Computed values

HfO2 (Pca21), (111) surface by r²SCAN (remark: may be polar) -> surface energy 1.6 J/m²
YbSi₃ (101) (No. 139) by r²SCAN -> surface energy 1.1 J/m²
Ba₁₆Cu₃₂O₃₁S (103) (No. 44) by r²SCAN -> surface energy 0.7 J/m²
CaZn₂P₂ (0001) (No. 164) by r²SCAN -> surface energy 0.6 J/m²
MnNiAl2 (I4/mmm), (112) surface by r²SCAN -> surface energy 1.5 J/m²
Pd₇Au₅ (40-1) (No. 12) by r²SCAN -> surface energy 1.4 J/m²
GaSb₂Te (111) (No. 123) by r2SCAN+rVV10 -> surface energy 0.5 J/m²
Bi24OsSb7S48 (P1), (010) surface by r2SCAN+rVV10 -> surface energy 0.3 J/m²
MgCoAl₄ (011) (No. 63) by r²SCAN -> surface energy 1.4 J/m²
MnCu₄In (11-21) (No. 186) by r²SCAN -> surface energy 1.5 J/m²
C2HN7O6 (P21/c), (100) surface by r2SCAN+rVV10 -> surface energy 0.2 J/m²
Ca3Au3In (Pnma), (301) surface by r²SCAN -> surface energy 0.8 J/m²
InBF4 (Pnma), (001) surface by r2SCAN+rVV10 -> surface energy 0.2 J/m²
InTi₈Nb₈Sb₇O₄₈ (010) (No. 1) by r²SCAN -> surface energy 0.9 J/m²
La₅N₄F (010) (No. 71) by r²SCAN -> surface energy 0.7 J/m²
Ti2N (Cmcm), (023) surface by r²SCAN -> surface energy 2.0 J/m²
Cu2MgIn2S5 (C2221), (501) surface by r2SCAN+rVV10 -> surface energy 0.7 J/m²
NbTe₃ (10-2) (No. 11) by r2SCAN+rVV10 -> surface energy 0.2 J/m²
Y₂RhGa₈ (100) (No. 123) by r²SCAN -> surface energy 1.0 J/m²
MgInBr3 (Pnma), (103) surface by r2SCAN+rVV10 -> surface energy 0.2 J/m²
Ta₂NbB₂ (221) (No. 127) by r²SCAN -> surface energy 3.4 J/m²
2H-TaSe2 (P63/mmc), (0001) surface by optB86b-vdW -> surface energy 0.2 J/m²
PbMg₈Hg₃S₁₂ (-132) (No. 1) by r²SCAN -> surface energy 0.5 J/m²
Sc₂Zr₃Ge₄ (11-3) (No. 14) by r²SCAN -> surface energy 1.6 J/m²
LaHfSbO₆ (11-22) (No. 149) by r²SCAN -> surface energy 1.1 J/m²
CaF₂ (calcium fluoride) (No. 62), (100) face by r²SCAN -> surface energy 0.7 J/m² [measured: CaF2 (fluorite, Fm-3m): surface energy 0.45 J/m² (controlled cleavage)]
Ca3Tl2Ge3 (Pnma), (114) surface by r²SCAN -> surface energy 0.7 J/m²
Ca₈Mg₈GeO₄(AsO₄)₇F₈ (201) (No. 5) by r²SCAN (remark: perhaps lowered by a distortion) -> surface energy 0.7 J/m²
Nb₅Te₄ (110) (No. 87) by GGA-PBEsol -> surface energy 0.5 J/m²
Be₂GeSiP₄ (100) (No. 82) by r2SCAN+rVV10 -> surface energy 1.4 J/m²
perovskite-type YRh3B (Pm-3m), (100) surface by r²SCAN -> surface energy 2.2 J/m²
FeGa₇Al₂₄N₃₂ (110) (No. 8) by r²SCAN -> surface energy 2.3 J/m²